At the rev-vdW-DF2 level, hexagonal ZrMoTe₄ [P6̄m2, hexagonal] shows a length of lattice vector a of 3.713 Å and a cell length c of 13.97 Å.

At the DFT (PBE) level, the (100) surface of Pb5S4Se [Immm] (6.4 Å film) shows a work function of 4.33 eV.

At the PBE+D3(BJ) level, the (101̄1) surface plane of akimotoite (MgSiO₃) [R3̄, rhombohedral] (15.6 Å film) shows an ionization potential (IP) of 5.49 eV.

According to DFT (PBEsol), the (110) surface plane of bcc Nb (7.0 Å film) has an electronic DOS in a window of about ±0.2 eV centered on the Fermi energy of 1.381 states/eV per atom.

At the DFT (PBE) level, the (001) surface plane of monoclinic Ni₂Cu₂Al₃ [C2/m, monoclinic] (17.6 Å film) shows a calculated energy gap of 0.00 eV.

At the DFT (LDA) level, the neutral P self-interstitial (Pᵢ) in trigonal GaBP₂ [P3m1, trigonal] (36-atom cell) (remark: doubtful) shows a net magnetic moment of the simulation cell (spin only) of 0.230 Bohr magnetons and a maximum atom-resolved spin moment of 0.059 Bohr magnetons.

According to DFT (PBE), Si incorporated on the As sublattice (Si(As)) in monoclinic In₂Al₂N₃As [Pm, monoclinic] (1 in 4) has a calculated E_gap (HOMO-LUMO) of 0.000 eV.

At the DFT (PBEsol) level, monoclinic InGa₃B₂P₆ [C2, monoclinic] shows an E_form of -0.25 eV atom⁻¹.

According to DFT (r2SCAN), the (100) surface of Pd2GeSi [Pmn21] (5.2 Å film) (remark: doubtful: it includes the strain energy of another functional's geometry) has a surface formation energy of 1.26 J/m^2.

At the DFT (LDA) level, the (010) surface plane of orthorhombic CoNiSi₂ [Pmc2₁, orthorhombic] (5.8 Å film) shows a work function of 4.24 eV.

At the DFT (PBEsol) level, the (001) surface plane of δ-TiN (4.2 Å film) shows an electronic DOS in a window of about ±0.2 eV centered on the Fermi energy of 0.538 states/eV per atom.

At the DFT (PBEsol) level, rhombohedral YSc₂GaN₄ [R3m, rhombohedral] shows a length of lattice vector a of 3.214 Å, a cell length c of 30.84 Å, a mass per unit volume of 5.500 g cm⁻³, an avg. NN distance rNN of 2.235 Å and an average bond length from Ga to its 6 closest atoms of 2.191 Å.

According to DFT (LDA), pyrargyrite (Ag₃SbS₃) [R3c, rhombohedral] has a calculated max. energy gap near EF of 0.851 eV and a calculated E_gap (HOMO-LUMO) of 0.851 eV. Experiment gives it an optical gap of 1.93 eV (pyrargyrite, single crystal, 300 K, synthetic crystal, absorption edge).

At the DFT (r2SCAN) level, the (100) surface of Pt2Mo-type VNi2 [Immm] (3.7 Å film) shows a surface formation energy of 2.84 J/m^2.

According to PBE+D3(BJ), a 2D form of 3R-TaS₂ (1 layer) has an avg. NN distance rNN of 2.472 Å, a thickness d from the bottommost to the topmost atom of 3.135 Å and a length of lattice vector a of 3.311 Å.

According to AM05, VAlSb [P3112] has a magnetic moment per atom of 0.05 μ_B/atom.